First-principles data

r2SCAN+rVV10 predicts that AsGaO₅Si (space group R3, no. 146) has a net magnetic moment of 0.00 μB per atom.